According to mBJ, Al2ScYO6 [Imm2] has a hole mass (harmonic mean over directions) of 1.450 m_e.

At the DFT-PBEsol level, cubic TiSrO3 (+1.5% biaxial strain in the (001) plane, other dimensions held) (remark: doubtful) shows a hole mass (harmonic mean over directions) of 1.159 m_e.

According to LAK, ZrHfGe2O8 [I-4] (+3% biaxial strain in the (100) plane) has a hole mass (harmonic mean over directions) of 1.362 m_e.

At the DFT (LDA) level, 24R-SiC [R3m] (+1% biaxial strain in the (0001) plane) shows a hole mass (harmonic mean over directions) of 0.636 m_e. As measured, unstrained SiC (alpha, wurtzite, P63mc) has a hole mass of 1 m_e (300 K).

According to PBE+D3, Zn4S3Se [Pm] has a hole mass (harmonic mean over directions) of 0.386 m_e.

At the DFT-PBEsol level, Cu2Se [Pn-3m] (at 4.5 GPa) (remark: doubtful) shows a hole mass (harmonic mean over directions) of 0.554 m_e. When Cu2Se (α, Fm-3m) at ambient pressure is measured, the hole mass is 0.5 m_e.

According to DFT-PBE, ZrPbO3 [I4/m] (on the lattice of PbTiO3) has a hole mass (harmonic mean over directions) of 1.197 m_e.

According to DFT (LDA), CO2 [P63/mmc] (remark: doubtful) has a hole mass (harmonic mean over directions) of 1.249 m_e.

At the vdW-DF2 level, In2BAlN4 [Cm] shows a hole mass (harmonic mean over directions) of 1.254 m_e.

According to rev-vdW-DF2, Al2GaIn3N6 [Cm] (-2.4% biaxial strain in the (001) plane) has a hole mass (harmonic mean over directions) of 0.384 m_e.

According to DFT-PBEsol, ScInO3 [P6_3/mmc] (remark: doubtful) has a hole mass (harmonic mean over directions) of 0.696 m_e.

According to GLLB-SC, GeSiC2 [P-4m2] (-1.5% biaxial strain in the (001) plane) has a hole mass (harmonic mean over directions) of 0.438 m_e.

According to DFT-PBE, ZnGaScO4 [R3m] (-4.5% uniaxial strain along [11-20]) has a hole mass (harmonic mean over directions) of 1.992 m_e, an energy relative to the unstrained cell of 14.35 meV/atom and a uniaxial stress, positive in tension of -8.718 GPa.

At the DFT-PBEsol level, AlGa2Sb3 [P6_3mc] (remark: doubtful: the gap is so narrow that the bands may be inverted) shows a hole mass (harmonic mean over directions) of 0.055 m_e.

At the DFT (LDA) level, 1T-HfS2 shows a hole mass (harmonic mean over directions) of 0.618 m_e.

According to DFT (LDA), Mg2Zn3O5 [I-4m2] has a hole mass (harmonic mean over directions) of 0.817 m_e.

At the PBE+D3(BJ) level, B4N3P [Imm2] (remark: doubtful) shows a hole mass (harmonic mean over directions) of 0.447 m_e.

According to DFT (r2SCAN), In3AlO6 [R3] (remark: doubtful) has a hole mass (harmonic mean over directions) of 1.711 m_e.

At the r2SCAN+rVV10 level, Cs2PtI6 [Fm-3m] (+2.4% biaxial strain in the (111) plane) (remark: doubtful) shows a hole mass (harmonic mean over directions) of 0.893 m_e.

According to DFT-PBEsol, SnSi3O8 [R3m] has a hole mass (harmonic mean over directions) of 2.165 m_e.

According to DFT-PBE, TiAlCaLaO6 [F-43m] has a hole mass (harmonic mean over directions) of 1.034 m_e.

At the DFT-PBEsol level, MgZnO2 [R-3m] (+1.5% biaxial strain in the (0001) plane) shows a hole mass (harmonic mean over directions) of 1.212 m_e.

According to DFT-PBEsol, cubic InAgCs2Cl6 (+4.5% biaxial strain in the (001) plane, other dimensions held) has a hole mass (harmonic mean over directions) of 0.826 m_e, an energy relative to the unstrained cell of 18.61 meV/atom and a mean in-plane stress, positive in tension of 1.805 GPa.

At the DFT-PBEsol level, Li7TaO6 [R3] shows a hole mass (harmonic mean over directions) of 1.138 m_e.

According to DFT-PBE, TaBiBa2O6 [Pmm2] (+3% uniaxial strain along [001], other dimensions held) has a hole mass (harmonic mean over directions) of 1.144 m_e, an energy relative to the unstrained cell of 3.373 meV/atom and a uniaxial stress, positive in tension of 1.949 GPa.

At the DFT (LDA) level, tetragonal SnK2Cl6 [P4/mnc] (-1.5% uniaxial strain along [001]) (remark: doubtful) shows a hole mass (harmonic mean over directions) of 1.453 m_e.

At the DFT (LDA) level, LuScO3 [P2_1/m] shows a hole mass (harmonic mean over directions) of 0.952 m_e.

At the vdW-DF-cx level, GaMg6LiO8 [P4/mmm] shows a hole mass (harmonic mean over directions) of 1.415 m_e.

According to DFT-PBE, Sc3YAl2N6 [Cm] has a hole mass (harmonic mean over directions) of 0.664 m_e.

According to DFT-PBE, TiHfMgBaO6 [F-43m] (remark: doubtful) has a hole mass (harmonic mean over directions) of 1.337 m_e.

At the DFT (r2SCAN) level, BN [P-6m2] (+3% biaxial strain in the (0001) plane) (remark: doubtful) shows a hole mass (harmonic mean over directions) of 0.998 m_e.

According to PBE+D3(BJ), Sn4S5Se3 [P3m1] (-1% biaxial strain in the (0001) plane) (remark: doubtful: the gap is so narrow that the bands may be inverted) has a hole mass (harmonic mean over directions) of 0.558 m_e.